When the (11-20) surface of Ta2RuNiSi2 (R3m) (8.1 Å film) is calculated with HSE06 hybrid DFT, the E_vac − E_CBM is 4.24 eV.

We ran HSE06+D3(BJ) on a sheet of UB2O6 (uranyl metaborate) (C2) (thickness of 2 layers) and found that its E_vac − E_CBM is 4.42 eV.

We ran vdW-DF on the (10-11) facet of In2Te3 (indium(III) telluride) (R-3c) (thickness t = 6.1 Å) and found that its E_vac − E_CBM is 4.55 eV.

We ran r2SCAN meta-GGA on a (11-20) film of Rb2K2BeAs2 (approximately 8 Å thick, indexed in the ordered unit cell, with Mg on the outermost Be sites) and found that its E_vac − E_CBM is 2.36 eV.